Simulation summary

Calculations on Ba8Al16O31 (C2, monoclinic) (element: O) with HSE06, with a core hole and no reference yield an average O 1s core-electron binding energy (CEBE) computed with a core hole in HSE06 of 528.79 eV.